Calculated properties

With TM, we obtain for the aluminum gallium sulfide AlGaS$_{5}$ [I$\bar{4}$] an energy of formation of -0.56 eV per atom. Calculations on TaNb$_{3}$B$_{3}$C [Cm] with HSE06 yield an energy of formation of -0.69 eV per atom.